We ran r2SCAN+rVV10 on C15H20O3 (P2_1) and found that its average QTAIM atomic volume of C is 8.9 Å³, its average QTAIM atomic volume of H is 6.8 Å³ and its average QTAIM atomic volume of O is 14.9 Å³. We ran r²SCAN on CrNpOSe2 (C2/m) and found that its average QTAIM atomic volume of Cr is 10.3 Å³, its average QTAIM atomic volume of Np is 19.2 Å³, its average QTAIM atomic volume of O is 11.7 Å³ and its average QTAIM atomic volume of Se is 25.4 Å³. When α-La2S3 is calculated with r2SCAN+rVV10, the average QTAIM atomic volume of La is 20.7 Å³ and the average QTAIM atomic volume of S is 27.8 Å³. When Ba2Ga3Bi2 (C2/m) is calculated with r2SCAN+rVV10, the average QTAIM atomic volume of Ba is 29.2 Å³, the average QTAIM atomic volume of Ga is 24.7 Å³ and the average QTAIM atomic volume of Bi is 42.5 Å³. When Ti4Co2Al5 (P2/m) is calculated with r²SCAN, the average QTAIM atomic volume of Ti is 11.0 Å³, the average QTAIM atomic volume of Co is 18.1 Å³ and the average QTAIM atomic volume of Al is 17.6 Å³. We ran r2SCAN+rVV10 on AgTiPS5 (P-1) and found that its average QTAIM atomic volume of Ag is 20.7 Å³, its average QTAIM atomic volume of Ti is 9.0 Å³, its average QTAIM atomic volume of P is 9.8 Å³ and its average QTAIM atomic volume of S is 27.6 Å³. When La3BiPN (P2_1/m) is calculated with r2SCAN+rVV10, the average QTAIM atomic volume of La is 25.5 Å³, the average QTAIM atomic volume of Bi is 56.2 Å³, the average QTAIM atomic volume of P is 34.0 Å³ and the average QTAIM atomic volume of N is 17.1 Å³. We ran r²SCAN on Zr2Re (P42/mnm) and found that its average QTAIM atomic volume of Zr is 16.7 Å³ and its average QTAIM atomic volume of Re is 25.4 Å³.